Simulation summary

ZnLa2O4 (I4/mmm); PBEsol+SOC; mean electron effective mass: 0.31 m_e
SnZr2S2Se4 (P3m1); r2SCAN+D3(BJ)-ATM; mean electron effective mass: 0.47 m_e
NaLi2Ta3O6 (Cm); PBEsol (remark: doubtful); mean electron effective mass: 1.19 m_e
TlAlPAs (P-4m2); LDA (remark: doubtful: the gap is so narrow that the bands may be inverted); mean electron effective mass: 0.03 m_e
SnRbKCl6 (P3m1); SOGGA; mean electron effective mass: 0.58 m_e
Hg2Cu4SiGeS8 (Pm); HISS; mean electron effective mass: 0.22 m_e
Ba3GeO5 (P-43m); TM; mean electron effective mass: 0.41 m_e
BaPdTe (F-43m); rVV10; mean electron effective mass: 0.06 m_e
Ga2BaO4 (P2_1); HSE06; mean electron effective mass: 0.38 m_e
Ba2ZrPdO6 (Fm-3m); HSE06 (remark: doubtful); mean electron effective mass: 0.39 m_e
ZnScPO (R-3m); LDA; mean electron effective mass: 0.98 m_e
PbGe2SeTe2 (P3m1); rVV10; mean electron effective mass: 0.21 m_e
Ga3In4P3As4 (R3m); r²SCAN; mean electron effective mass: 0.04 m_e
ordered MoS1.2Se0.8 (Cm); r2SCAN+D3(BJ) (remark: doubtful); mean electron effective mass: 0.67 m_e
CuFr5O2Se (P4/mmm); r²SCAN; mean electron effective mass: 0.42 m_e
PbSrBa (F-43m); TASK; mean electron effective mass: 0.77 m_e